HfTiN2 (space group I41/amd), neutral Hf vacancy, 32-atom cell by r2SCAN meta-GGA -> reflectance at 589 nm 53.60 %, 589 nm refractive index 0.723, 193 nm refractive index 2.257, optical constant k at λ = 193 nm 1.645
D88 Ti5Si3, In substitutional on Si, 1 in 12 by r2SCAN+rVV10 -> substitutional energy 2.18 eV